Simulation summary

When a neutral Ca-on-Ni antisite in CaNi4Au8 (C2/m) (26-atom cell, from the pure elements) is calculated with MACE-MPA-0 (machine-learned potential), the defect formation energy is -0.31 eV.